Task: estimate the r²SCAN+rVV10 result for the band of the O-H stretch of hydrogen-bonded OH bonded to Si (the lower in wavenumber of 2 such; one mode per cell) at the reacting site before the step In-O-H* + HfCl4 → In-O-HfCl3* + HCl (earlier: InMe3 binds at O-H and loses Me as CH4, then H2O replaces the grafted group's Me with OH, releasing CH4 (twice)) on alpha-cristobalite SiO2 (101) surface carrying 4.9 × 10¹⁴ single silanols/cm² (simulation cell of 1.6 nm²).
Answer: mean length of the stretching bonds 0.984 Å, Cartesian force constant between the bond's two atoms (along the bond) 39.2 eV/Å² and hydrogen-bond length from H to O 1.77 Å